compound, symmetry, system, method, remark, surface energy [J/m2]
SrPbSe₂ (110), P4/mmm, film 12.3 angstroms in thickness, hybrid DFT (HSE06), doubtful, 0.18
GaAl4As4Sb, I-4m2, "(100) surface, 4.1 Å film", DFT (r2SCAN), -, 0.62
BaIrRhB2, I-4m2, "(100) surface, 3.9 Å film", MS-B86bl, doubtful: it includes the strain energy of another functional's geometry, 1.47
MgCu₂Se₂ (101̄1), R3̄m, film 10.0 angstroms in thickness, rev-vdW-DF2, doubtful: it includes the strain energy of another functional's geometry, 0.59
MgCN2, I-42d, "(110) surface, 9.5 Å film", hybrid DFT (HSE06), "doubtful: the cells may differ in a second way, such as a distortion that only some of them made, so their differences needn't come from the stated change", 0.38
Sc₂Cu₂In (100), P4/mbm, film 14.3 angstroms in thickness, DFT-PBEsol, -, 1.64
Rh5Ni4, I4/mmm, "(001) surface, 3.6 Å film", PET-OMat-S (machine-learned potential), -, 2.21
MnFe2Ni3, P4/mmm, "(101) surface, 9.5 Å film", DFT (r2SCAN), doubtful: it includes the strain energy of another functional's geometry, 2.34
FeCo₂Ni₂ (110), I4mm, film 5.2 angstroms in thickness, PET-OMat-S (machine-learned potential), -, 2.53
Sc₄ZrZn (110), P4/mmm, film 6.8 angstroms in thickness, DFT-PBEsol, -, 1.35
BeZn₃Te₄ (100), I4̄2m, film 8.9 angstroms in thickness, SevenNet-0+D3(BJ) (machine-learned potential), -, 0.89
CdHg₂S₂Se (010), Cmc2₁, film 3.6 angstroms in thickness, PBEsol+D3(BJ), doubtful: it includes the strain energy of another functional's geometry, 0.51
Cu₂In (001), Cmcm, film 6.4 angstroms in thickness, DFT-PBEsol, -, 1.09
Ba₂Bi (100), I4/mmm, film 7.8 angstroms in thickness, DFT-PBEsol, -, 0.47
RhNiP (101̄0), P6̄2m, film 10.2 angstroms in thickness, SevenNet-0 (machine-learned potential), -, 1.01
PtPS (001), P2₁3, film 8.7 angstroms in thickness, DFT-PBEsol, -, 0.47
InAlPSb (112̄0), P3m1, film 10.6 angstroms in thickness, DFT (r2SCAN), -, 0.42
V₄MoIr₅ (110), P4/mmm, film 7.7 angstroms in thickness, MS-B86bl, doubtful: it includes the strain energy of another functional's geometry, 3.35
In₂AlSb₃ (010), Cm, film 5.8 angstroms in thickness, HSE12s+SOC, doubtful: it includes the strain energy of another functional's geometry, 0.19
Mg₂ScSn₃ (100), Cmmm, film 4.5 angstroms in thickness, DFT (r2SCAN), -, 0.74
Rb₂AgNbS₄ (100), Fddd, film 4.4 angstroms in thickness, DFT-PBEsol, -, 1.02
La3RuIn, P63/mmc, "(10-10) surface, 13.0 Å film", PET-OMat-S (machine-learned potential), -, 0.42
CoPt₂ (001), Cmcm, film 5.7 angstroms in thickness, SevenNet-l3i5 (machine-learned potential), -, 2.03
Rb2VF2Cl4, C2/m, "(110) surface, 16.8 Å film", DFT (r2SCAN), -, 0.09